DFT results

We ran r²SCAN on Ti3TaFe2 in P4/mmm, tetragonal and found that its resistivity × MFP, worst axis is 18.5 ×10⁻¹⁶ Ω m² and its current spin polarization is 6 %.